InGaZnO4 (amorphous), O atom (neighbours Zn at 1.93 Å (which has 4 O), In at 2.13 Å (5 O), In at 2.13 Å (5 O), Zn at 2.40 Å (6 O); 2.49 Å from the defect) at an O vacancy holding two H (charge +1; as two H on metals; the missing O was bonded to 1 Ga and 3 Zn; nearest metals Zn at 1.8 Å, Zn at 1.9 Å, Zn at 2.6 Å, Ga at 3.1 Å and In at 3.4 Å)
functional: LAK on r2SCAN geometries
remark: a learned potential made the glass; the structure isn't a minimum in HSE06; this form is never the stable one in HSE06
A_iso(¹⁷O): -26.1 MHz
principal ¹⁷O hyperfine coupling constant of smallest magnitude: -8.4 MHz
¹⁷O hyperfine principal value (intermediate in magnitude): -8.7 MHz
largest-magnitude principal value of the ¹⁷O hyperfine tensor: -61.2 MHz